Simulation summary

AlLiO6Pb2 in R3, substitutional Cd on the Li site, sublattice concentration 1/4
functional: LDA
remark: doubtful: it includes the strain energy of another functional's geometry
ΔE_sub: 1.78 eV

Zr4N in Pm-3m, S substituting for N, 1 in 8
functional: r2SCAN+rVV10
remark: doubtful
ΔE_sub: 0.51 eV

Al5S8Zn in F-43m, substitutional Se on the S site (next to 3 Al and 1 Zn), sublattice concentration 1/32
functional: rMS-RPBEl
remark: doubtful: it includes the strain energy of another functional's geometry
ΔE_sub: 0.47 eV

LaRhP in I41md, Cl substituting for P, 1 in 10
functional: HSE06
remark: doubtful: it includes the strain energy of another functional's geometry
ΔE_sub: 0.76 eV

chalcopyrite MgSiAs2 in I-42d, Au substituting for Mg, 1 in 16
functional: r²SCAN
ΔE_sub: 2.04 eV

O4VY in I4_1/amd, substitutional Zn on the vanadium site, sublattice concentration 1/8
functional: r2SCAN+rVV10
ΔE_sub: 10.97 eV

InAsS in P21/m, Cd substituting for In, 1 in 8
functional: r²SCAN
remark: doubtful
ΔE_sub: 0.04 eV

Ca2NiO6W in P2_1/c, substitutional Mn on the Ni site, sublattice concentration 1/4
functional: optPBE-vdW
remark: doubtful: it includes the strain energy of another functional's geometry
ΔE_sub: -1.51 eV

MAX-phase GaNTi2, substitutional Mo on the Ti site, sublattice concentration 1/16
functional: r2SCAN+SOC
ΔE_sub: 1.95 eV

Hf9In2Ti in P4/mmm, substitutional Ta on the Hf site (site 2 of 4), sublattice concentration 1/18
functional: r2SCAN+D3(BJ)
ΔE_sub: 0.49 eV

AsGeLa2Ni2 in P-6m2, substitutional Sr on the La site, sublattice concentration 1/8
functional: PET-OMat-S (machine-learned potential)
ΔE_sub: 0.95 eV

Al3La2Pt4Si in C222, substitutional Cu on the Pt site (site 3 of 3), sublattice concentration 1/12
functional: PET-OMAD-S (machine-learned potential)
ΔE_sub: 1.85 eV

hP12-B2W, substitutional Sn on the W site, sublattice concentration 1/16
functional: PET-OMat-S (machine-learned potential)
ΔE_sub: 5.43 eV

SrLu2O4 in I41/amd, S substituting for O, 1 in 16
functional: HSE06
remark: doubtful: it includes the strain energy of another functional's geometry
ΔE_sub: 2.69 eV

scheelite O4ScV, substitutional Sb on the Sc site, sublattice concentration 1/4
functional: PBEsol
ΔE_sub: 6.27 eV

SnSb3 in R-3m, Pb substituting for Sb, 1 in 24
functional: HSE06
ΔE_sub: 0.40 eV